## a-In2O3, random atom, free of defects
r2SCAN ΔSCF results
remark: not checked against measurements; a learned potential made the glass
O 1s chemical shift with respect to the average O 1s binding energy in the defect-free film, highest of 56 sites: 0.77 eV
1σ of the O 1s CLS (N = 56 sites): 0.34 eV
mean O 1s binding energy of the 19 sites bound to 3 In minus that of all O atoms in the defect-free film: -0.25 eV
mean O 1s binding energy of the 37 sites bound to 4 In minus that of all O atoms in the defect-free film: 0.16 eV

## amorphous Al2O3 film on amorphous InGaZnO4, O atom (bonded to 3 Al at 1.72 to 1.93 Å; 2.9 Å from the defect's centre; 2.9 Å into the amorphous Al2O3 from the interface) at an O vacancy with 2 N in place of 2 O beside it (charge +3; spin moment 1 μB; 0.5 Å into the amorphous Al2O3 from the interface) in a stack
HSE06 ΔSCF results
remark: atoms' shifts narrowly missed their lab check; one small model of the interface; the mean of any spin-split line; includes a wider rearrangement of the stack; an unsure alignment; atoms move off their sites
EB(O 1s, with defect) − EB(O 1s, same atom without defect): 0.41 eV

## clean InP(110) surface, O atom (bonded to H and O, and to In of the surface) of intact adsorbed H2O2, θ = 0.68 nm⁻²
PBEsol ΔSCF on r2SCAN+rVV10 geometries results
remark: not checked against measurements; at best metastable, as a reacted form is lower; less sure, as electrons probably drifted into a level that the hole pulls down
O 1s XPS chemical shift vs. O bonded to both H and O in the free H2O2 molecule: -2.32 eV

## amorphous indium gallium zinc oxide with an atomic ratio of In:Ga:Zn = 3:2:1, O atom (neighbours Ga at 1.82 Å (which has 4 O), In at 2.09 Å (6 O), In at 2.14 Å (6 O)), defect-free, melt-quenched sample 4
LAK ΔSCF on r2SCAN geometries results
remark: not checked against measurements; a learned potential made the glass
O 1s core-level shift (CLS) from the mean O binding energy in the pristine film: -0.54 eV

## amorphous Al2O3 on amorphous SiO2, O atom (bonded to 3 Al at 1.74 to 1.85 Å; 4.5 Å from the defect's centre; 5.3 Å into the amorphous Al2O3 from the interface) at an O vacancy (charge 0; 3.7 Å into the amorphous Al2O3 from the interface) in a stack
PBEsol ΔSCF on HSE06 geometries results
remark: atoms' shifts narrowly missed their lab check; one small model of the interface
EB(O 1s, with defect) − EB(O 1s, same atom without defect): -0.02 eV
initial-state contribution to the O 1s core-level shift relative to the same atom without the defect: -0.03 eV
O 1s chemical shift due to final-state effects, relative to the same atom in the defect-free system: 0.01 eV

## amorphous In-Ga-Zn oxide (In:Ga:Zn = 2:3:1), O atom (of those within 4 Å) whose 1s level changes most at an O vacancy (charge +2)
HSE06 ΔSCF on r2SCAN geometries results
remark: not checked against measurements; a learned potential made the glass; without the cell's charged background, about 0.2 eV higher per unit of positive charge; some sites include a lasting rearrangement of the glass
O 1s XPS binding-energy shift from the element's average in the defect-free film (mean over the 4 sites with a bonding environment of 1 In, 2 Ga and 1 Zn): 0.40 eV

## amorphous indium gallium zinc oxide with an atomic ratio of In:Ga:Zn = 3:1:1, O atom (of a hydroxyl; neighbours Zn at 2.10 Å (which has 3 O), In at 2.30 Å (6 O), In at 2.36 Å (6 O); H at 0.981 Å; 0.98 Å from the defect) at interstitial H (charge -1; as a hydroxyl; nearest metals In at 2.6 Å, Zn at 2.8 Å, In at 2.8 Å, In at 2.9 Å and In at 3.0 Å)
HSE06 ΔSCF on r2SCAN geometries results
remark: a learned potential made the glass; it may ionize in a larger cell; metals trap two of the electrons, and in HSE06 such forms are almost never as stable as charge +1; includes a lasting rearrangement of the glass; without the cell's charged background, about 0.2 eV higher per unit of positive charge
O 1s core-level shift (CLS) from the mean O binding energy in the pristine film: 0.96 eV

## clean In0.5Ga0.5As(110) surface, O atom (in OH; bonded to H, and to As of the surface; donating an H bond to O) of reacted H2O2 (split into OH (on As) and OH (on Ga)), θ = 0.69 nm⁻²
HSE06 ΔSCF on r2SCAN+rVV10 geometries results
remark: not checked against measurements; the alloy is an ordered stand-in; other products may be lower
O 1s XPS chemical shift vs. O bonded to both H and O in the free H2O2 molecule: -5.35 eV

## amorphous HfO2 film on amorphous SiO2, O atom (bonded to 1 H at 0.97 Å and 3 Hf at 2.27 to 2.39 Å; bonded to the added H; 2.3 Å into the amorphous HfO2 from the interface) at an O vacancy with added 2 H (charge +4; 0.3 Å into the amorphous HfO2 from the interface) in a stack
r2SCAN ΔSCF on HSE06 geometries results
remark: atoms' shifts narrowly missed their lab check; one small model of the interface; includes a wider rearrangement of the stack; an unsure alignment; the passivant doesn't stay bonded at the defect
oxygen 1s binding energy minus its average over the interior of the amorphous HfO2 lacking the defect: 2.88 eV

## amorphous indium gallium oxide with an atomic In:Ga ratio of 2:1, O atom (neighbours In at 2.10 Å (which has 5 O), In at 2.11 Å (6 O), In at 2.15 Å (6 O); 3.66 Å from the defect) at interstitial H (charge -1; as H on metal; nearest metals Ga at 1.7 Å, In at 1.9 Å, In at 2.9 Å, In at 3.2 Å and Ga at 3.6 Å)
LAK ΔSCF on r2SCAN geometries results
remark: not checked against measurements; a learned potential made the glass; usually not the lowest form at this charge; without the cell's charged background, about 0.2 eV higher per unit of positive charge
O 1s core-level shift (CLS) from the mean O binding energy in the pristine film: -0.31 eV

## amorphous SiO2 between Mo(110) electrodes with 1.8 more O per nm², O atom (bonded to 2 Mo at 1.97 to 2.08 Å and 1 La at 2.21 Å; bonded to the added La; 1.3 Å outside the electrode's outer plane) at La on Mo's site (1.6 Å into the amorphous SiO2 from the electrode's outer plane) in a stack
LAK ΔSCF on r2SCAN geometries results
remark: atoms' shifts narrowly missed their lab check; one small model of the interface; the stack has a lower, rebuilt form; includes a wider rearrangement of the stack; atoms move off their sites
EB(O 1s, with defect) − EB(O 1s, same atom without defect): -0.09 eV

## amorphous SiO2 film on amorphous InGaZnO4, O atom (bonded to 1 H at 1.01 Å, 2 In at 2.12 to 2.19 Å and 1 W at 2.37 Å; bonded to the added H and W; 6.0 Å into the amorphous InGaZnO4 from the other interface) at W on Ga's site with added H (charge +3; spin moment 1 μB; 6.8 Å into the amorphous InGaZnO4 from the interface) in a stack
r2SCAN ΔSCF on HSE06 geometries results
remark: atoms' shifts narrowly missed their lab check; one small model of the interface; the mean of any spin-split line; includes a wider rearrangement of the stack; an unsure alignment
EB(O 1s, with defect) − EB(O 1s, same atom without defect): 2.34 eV

## wurtzite aluminum nitride (space group P6_3mc), (O_N + Ca_Al) complex, charge 0, atom: O with 3 Al at 1.86 to 1.88 Å and 1 Ca at 2.21 Å, part of the defect
r2SCAN ΔSCF results
remark: such values missed their lab check
O 1s core-level binding energy shift relative to substitutional O on the N site in charge state +1: -1.08 eV
initial-state component of the O 1s XPS chemical shift, referenced to oxygen substituting for nitrogen in the +1 charge state: -1.27 eV
final-state contribution to the O 1s core-level shift relative to O on the N site in charge state +1: 0.19 eV

## amorphous Ga2O3, O atom (neighbours Ga at 1.85 Å (which has 4 O), Ga at 1.94 Å (5 O), Ga at 2.05 Å (5 O); 2.5 Å from the defect) at an O vacancy (charge +2; the missing O was bonded to 3 Ga; nearest metals Ga at 2.2 Å, Ga at 2.5 Å, Ga at 2.5 Å, Ga at 3.0 Å and Ga at 3.6 Å)
r2SCAN ΔSCF results
remark: not checked against measurements; a learned potential made the glass; without the cell's charged background, about 0.2 eV higher per unit of positive charge
O 1s core-level shift (CLS) from the mean O binding energy in the pristine film: -0.65 eV

## hydroxylated monoclinic HfO2(-111), with 2.3 terminal OH and 2.3 bridging OH per nm², O atom (in C5CrO5; bonded to C; O-C 1.15 Å) of the adsorbed product of the step Cr(CO)6 → Cr(CO)5* + CO, coverage 0.76 per nm²
r2SCAN ΔSCF on r2SCAN+rVV10 geometries results
remark: not checked against measurements; the product may have lower forms; less sure, as electrons probably drifted into a level that the hole pulls down
O 1s BE shift (reference: O attached to C in Cr(CO)6 vapor): -1.81 eV
core-hole screening part of the O 1s CLS relative to O bonded to C in an isolated Cr(CO)6 molecule: -0.94 eV

## amorphous gallium zinc oxide with an atomic Ga:Zn ratio of 1:5, O atom (of those within 4 Å) whose 1s level changes most at an O vacancy holding two H (charge 0)
r2SCAN ΔSCF results
remark: not checked against measurements; a learned potential made the glass; most sites include a lasting rearrangement of the glass
mean shift in O 1s core-electron binding energy (ΔCEBE) across 8 sites, measured from the oxygen average in the defect-free film: -0.34 eV
lowest O 1s core-level shift among 8 sites, relative to the mean O 1s binding energy of the defect-free film: -0.91 eV
O 1s chemical shift with respect to the average O 1s binding energy in the defect-free film, highest of 8 sites: 0.62 eV
1σ of the O 1s CLS (N = 8 sites): 0.55 eV
O 1s XPS binding energy shift from the oxygen average of the defect-free film, mean of the 3 sites coordinated to 1 Ga and 2 Zn: -0.37 eV
mean O 1s binding energy of the 3 sites bound to 3 Zn minus that of all O atoms in the defect-free film: -0.74 eV

## Si(100)-(2×1) with one OH and one H coadsorbed on each dimer in a non-alternating arrangement along the row, O atom (in O2S; bonded to S, and to Si of the surface; one of 2 alike) of reacted SO2 (inserted into a surface Si-Si bond), θ = 0.85 nm⁻²
HSE06 ΔSCF on r2SCAN+rVV10 geometries results
remark: not checked against measurements; the surface is metastable, as it has a lower form; other products may be lower
O 1s BE shift (reference: O attached to S in SO2 vapor): -3.26 eV

## amorphous indium zinc oxide with an atomic In:Zn ratio of 2:1, O atom (neighbours In at 2.10 Å (which has 5 O), In at 2.11 Å (5 O), In at 2.14 Å (5 O); 2.44 Å from the defect) at an O vacancy holding two H (charge 0; as two H on metals; the missing O was bonded to 4 In; nearest metals In at 2.1 Å, In at 2.3 Å, In at 2.4 Å, In at 2.8 Å and Zn at 3.7 Å)
HSE06 ΔSCF on r2SCAN geometries results
remark: not checked against measurements; a learned potential made the glass
O 1s core-level shift (CLS) from the mean O binding energy in the pristine film: -0.26 eV

## amorphous In-Ga oxide (In:Ga = 1:2), O atom (neighbours Ga at 1.91 Å (which has 5 O), In at 2.07 Å (5 O), In at 2.15 Å (7 O)), defect-free, quenched sample 3
HSE06 ΔSCF on r2SCAN geometries results
remark: not checked against measurements; a learned potential made the glass
O 1s core-level shift (CLS) from the mean O binding energy in the pristine film: -0.89 eV

## A-type lanthana, (Si_La + N_O) complex, charge 0, on the O site with 4 La at 2.37 to 2.45 Å, atom: O with 1 Si at 1.68 Å and 3 La at 2.64 to 2.73 Å, 1.7 Å from the defect
r2SCAN ΔSCF results
remark: such values missed their lab check
O 1s core-level shift relative to the same site in the perfect crystal: 0.81 eV
O 1s BE shift referenced to the mean over O sites in the pristine host: 0.95 eV
O 1s BE shift due to initial-state effects, relative to the same lattice site in the pristine bulk: 0.34 eV
final-state term of the O 1s CLS (referenced to the equivalent site in the defect-free bulk): 0.47 eV

## HfO2 (monoclinic, (010) orientation) between TiN(001) electrode layers, O atom (bonded to 3 Hf at 2.02 to 2.26 Å; 2.4 Å from the defect's centre; 4.5 Å into the monoclinic HfO2(010) from the electrode's outer plane) at an O vacancy (4.4 Å into the monoclinic HfO2(010) from the electrode's outer plane) in a stack
PBEsol ΔSCF on r2SCAN geometries results
remark: atoms' shifts narrowly missed their lab check; one small model of the interface; the stack has a lower, rebuilt form; the shift's zero is unsure by a few tenths of an eV
O 1s CLS vs. the average BE 3–5.5 Å from the metal in defect-free m-HfO2(010): -0.24 eV
initial-state component of the O 1s CLS vs. the mean line in pristine m-HfO2(010) at 3–5.5 Å from the metal: -0.12 eV
O 1s final-state shift relative to the mean line of defect-free monoclinic HfO2(010) between 3 and 5.5 Å from the metal: -0.12 eV

## amorphous HfO2 film on amorphous In3GaZn2O8, O atom (bonded to 3 Hf at 2.04 to 2.31 Å; 5.0 Å from the defect's centre; 4.2 Å into the amorphous HfO2 from the interface) at an O vacancy (charge 0; 0.4 Å into the amorphous HfO2 from the interface) in a stack
HSE06 ΔSCF results
remark: atoms' shifts narrowly missed their lab check; one small model of the interface
EB(O 1s, with defect) − EB(O 1s, same atom without defect): 0.06 eV

## (10-10) face of beta-Si3N4 bearing 4.5 NH2 and 4.5 NH species per square nanometre, O atom (in CHO2; bonded to C, and to Si of the surface) of the adsorbed product of the step NH2* + HCOOH → O2CH* + NH3, θ = 0.76 nm⁻²
HSE06 ΔSCF on r2SCAN+rVV10 geometries results
remark: not checked against measurements; the product may have lower forms
O 1s BE shift (reference: O attached to C in HCOOH vapor): -1.67 eV

## SiO2 on the polar faces of 4H-SiC, O atom (bonded to 3 Si at 1.89 to 1.92 Å; 0.3 Å from the defect's centre; 0.9 Å into the 4H-SiC from the interface at the Si face (0001) of 4H-SiC) at a C vacancy (charge +2; 1.3 Å into the 4H-SiC from the interface at the Si face (0001) of 4H-SiC) in a stack
HSE06 ΔSCF results
remark: atoms' shifts narrowly missed their lab check; one small model of the interface; atoms move off their sites
EB(O 1s, with defect) − EB(O 1s, same atom without defect): 2.40 eV